Simulation summary

## MnFeW2Si4 [Pmm2], 1/1 SL
PBEsol results
volume: 13.0 Å³ per atom

## K2SnGeSb2 [P3m1], 1 + 1 superlattice
LDA results
bulk modulus: 28 GPa

## RbSnBr3 [Pm-3m]
LDA results
remark: doubtful: the gap is so narrow that the bands may be inverted
mean electron mass: 0.05 electron masses

## Ta2Nb2C2TeS [Pmm2], 3/3 SL
PBEsol results
computed band gap: 0.00 eV

## ZnFeCo2 [P4/mmm]
PBEsol results
net moment: 1.25 μB per atom

## Mn6Hg2CN [P4/mmm]
LDA results
net moment: 1.54 μB per atom

## GaSe, isolated sheet, 180°-twisted bilayer, Se-on-Se stacking
HSE06@PBE results
ionization potential: 6.04 eV

## Zn6SSe5 [Cm]
PBEsol results
hole mass (harmonic mean over directions): 0.302 m_e

## Ga2AlAs3 [P3m1]
PBEsol results
energy of formation: -0.35 eV per atom

## ScGe2SbS5, isolated sheet
LDA results
computed smallest direct gap: 0.863 eV

## FeCoPdNi [Pmmm]
LDA (VWN) results
density of states within about 0.4 eV of the Fermi level: 0.888 states/eV per atom
spin polarisation near the Fermi level: -48.62 %
largest spin moment on one atom: 2.823 μB

## TiMoS4 [P-6m2]
GFN1-xTB (tight binding) results
remark: doubtful: it relaxed to a cell whose proportions differ from the given one's by over 8%
bulk modulus: 54 GPa